{"formula": "Si", "case": "complex of a substitutional tin dopant and a silicon self-interstitial, net spin moment: 1 μB for charge +1, 0 μB for charge 0, metastable defect configuration for charge +1", "xc": "r2SCAN", "remark": "one charge is never the lowest (negative U); it has rearranged away from the named sites; the pair isn't bound at some charges; one vibration describes it poorly; such values missed their lab check", "Huang–Rhys factor on the q = +1 potential energy surface, starting from the q = 0 structure": 19, "effective vibrational energy ħΩ of the charge +1 state along the +1/0 configuration coordinate [meV]": 32, "Huang–Rhys factor on the q = 0 potential energy surface, starting from the q = +1 structure": 2.6, "effective vibrational energy ħΩ of the charge 0 state along the +1/0 configuration coordinate [meV]": 20}
{"formula": "InGaZnO4", "sg": "P2/m", "case": "interstitial O, with its cations ordered, net spin 0 μB at charge +2 and 1 μB at charge +1", "xc": "r2SCAN", "remark": "one charge would lose its carrier to a band; one vibration describes it poorly; from an extrapolated curve; such values missed their lab check", "Huang–Rhys factor on the q = +2 potential energy surface, starting from the q = +1 structure": 10, "Huang–Rhys factor on the q = +1 potential energy surface, starting from the q = +2 structure": 120}
{"formula": "quartz (SiO2)", "sg": "P3221", "case": "complex of a boron-for-silicon substitution and a hydrogen interstitial, M_tot = 1 μ_B at q = -1, M_tot = 0 μ_B at q = -2", "xc": "DD-r²SCAN", "remark": "one charge is never the lowest (negative U); it has rearranged away from the named sites; the pair isn't bound at some charges; one vibration describes it poorly; such values missed their lab check", "Huang–Rhys factor on the q = -1 potential energy surface, starting from the q = -2 structure": 81, "effective vibrational energy ħΩ of the charge -1 state along the -1/-2 configuration coordinate [meV]": 33, "Huang–Rhys factor on the q = -2 potential energy surface, starting from the q = -1 structure": 45, "effective vibrational energy ħΩ of the charge -2 state along the -1/-2 configuration coordinate [meV]": 61, "FWHM at 0 K of the luminescence from hole capture by a centre of charge -2 [eV]": 0.78}
{"formula": "monoclinic HfO2", "sg": "P21/c", "case": "oxygen self-interstitial, M_tot = 0 μ_B at q = 0, M_tot = 1 μ_B at q = -1", "xc": "DD-r²SCAN", "remark": "a lower electronic state was found; one charge is never the lowest (negative U); one vibration describes it poorly; such values missed their lab check", "Huang–Rhys factor on the q = 0 potential energy surface, starting from the q = -1 structure": 80, "effective vibrational energy ħΩ of the charge 0 state along the 0/-1 configuration coordinate [meV]": 36, "effective vibrational energy ħΩ of the charge -1 state along the 0/-1 configuration coordinate [meV]": 27}
{"formula": "wurtzite GaN", "sg": "P63mc", "case": "As on N's site next to a vacancy of Ga, net spin 1 μB at charge 0 and 0 μB at charge -1", "xc": "DD-r²SCAN", "remark": "the same atoms are lower as another defect; it has rearranged away from the named sites; one vibration describes it poorly; one charge is never the lowest (negative U); such values missed their lab check", "Huang–Rhys factor on the q = 0 potential energy surface, starting from the q = -1 structure": 56, "effective vibrational energy ħΩ of the charge 0 state along the 0/-1 configuration coordinate [meV]": 25, "Huang–Rhys factor on the q = -1 potential energy surface, starting from the q = 0 structure": 49, "effective vibrational energy ħΩ of the charge -1 state along the 0/-1 configuration coordinate [meV]": 21, "FWHM at 0 K of the luminescence from hole capture by a centre of charge -1 [eV]": 0.30}
{"formula": "α-Al2O3", "sg": "R-3c", "case": "interstitial Au, net spin 0 μB at charge +3 and 1 μB at charge +2, in a metastable form at charge +2", "xc": "DD-r²SCAN", "remark": "the same atoms are lower as another defect; one vibration describes it poorly; such values missed their lab check", "Huang–Rhys factor on the q = +3 potential energy surface, starting from the q = +2 structure": 29, "effective vibrational energy ħΩ of the charge +3 state along the +3/+2 configuration coordinate [meV]": 35, "Huang–Rhys factor on the q = +2 potential energy surface, starting from the q = +3 structure": 64, "effective vibrational energy ħΩ of the charge +2 state along the +3/+2 configuration coordinate [meV]": 39, "full width at half maximum of the emission band at 0 K for electron capture at charge +3 [eV]": 0.78, "FWHM at 0 K of the luminescence from hole capture by a centre of charge +2 [eV]": 0.54}
{"formula": "β-Si3N4", "case": "sulfur-for-nitrogen substitution, N site, CN = 3 (Si), d_avg = 1.73 Å, M = 0 μB (q = +1), 1 μB (q = 0)", "xc": "HSE06", "remark": "one charge is never the lowest (negative U); one vibration describes it poorly; from an extrapolated curve; such values missed their lab check", "Huang–Rhys factor on the q = 0 potential energy surface, starting from the q = +1 structure": 56}
{"formula": "zinc-blende Si0.5Ge0.5", "case": "germanium self-interstitial, chemically ordered alloy, total spin moment of 1 μ_B in the +1 charge state and 0 μ_B in the 0 charge state, with the +1 state in a metastable geometry", "xc": "HSE06", "remark": "one charge is never the lowest (negative U); the same atoms are lower as another defect; one vibration describes it poorly; such values missed their lab check", "Huang–Rhys factor on the q = +1 potential energy surface, starting from the q = 0 structure": 29, "effective vibrational energy ħΩ of the charge +1 state along the +1/0 configuration coordinate [meV]": 10, "Huang–Rhys factor on the q = 0 potential energy surface, starting from the q = +1 structure": 27, "effective vibrational energy ħΩ of the charge 0 state along the +1/0 configuration coordinate [meV]": 16, "full width at half maximum of the emission band at 0 K for electron capture at charge +1 [eV]": 0.14}
{"formula": "β-Ga2O3", "sg": "C2/m", "case": "tellurium-for-oxygen substitution, O site, CN = 3 (Ga), d_avg = 1.91 Å, M = 0 μB (q = +2), 1 μB (q = +1)", "xc": "HSE06", "remark": "a lower electronic state was found; one charge is never the lowest (negative U); one vibration describes it poorly; such values missed their lab check", "Huang–Rhys factor on the q = +2 potential energy surface, starting from the q = +1 structure": 40, "effective vibrational energy ħΩ of the charge +2 state along the +2/+1 configuration coordinate [meV]": 41, "Huang–Rhys factor on the q = +1 potential energy surface, starting from the q = +2 structure": 52, "effective vibrational energy ħΩ of the charge +1 state along the +2/+1 configuration coordinate [meV]": 31}
{"formula": "HfZrO4", "sg": "Pc", "case": "vacancy of Zr, net spin 0 μB at charge -2 and 1 μB at charge -3, in a metastable form at charge -3", "xc": "HSE06", "remark": "a lower electronic state was found; one charge is never the lowest (negative U); one vibration describes it poorly; such values missed their lab check", "Huang–Rhys factor on the q = -2 potential energy surface, starting from the q = -3 structure": 32, "effective vibrational energy ħΩ of the charge -2 state along the -2/-3 configuration coordinate [meV]": 88, "effective vibrational energy ħΩ of the charge -3 state along the -2/-3 configuration coordinate [meV]": 47}
{"formula": "Ge", "case": "germanium self-interstitial, M_tot = 0 μ_B at q = +2, M_tot = 1 μ_B at q = +1", "xc": "DD-r²SCAN", "remark": "one charge is never the lowest (negative U); one vibration describes it poorly; from an extrapolated curve; such values missed their lab check", "Huang–Rhys factor on the q = +1 potential energy surface, starting from the q = +2 structure": 40}
{"formula": "wurtzite AlN", "sg": "P63mc", "case": "Si on N's site, net spin 2 μB at charge +3 and 3 μB at charge +2", "xc": "HISS", "remark": "one charge is never the lowest (negative U); the spin is unsure; a lower electronic state was found; one vibration describes it poorly; such values missed their lab check", "Huang–Rhys factor on the q = +3 potential energy surface, starting from the q = +2 structure": 30, "effective vibrational energy ħΩ of the charge +3 state along the +3/+2 configuration coordinate [meV]": 57, "Huang–Rhys factor on the q = +2 potential energy surface, starting from the q = +3 structure": 42, "effective vibrational energy ħΩ of the charge +2 state along the +3/+2 configuration coordinate [meV]": 56, "full width at half maximum of the emission band at 0 K for electron capture at charge +3 [eV]": 0.44}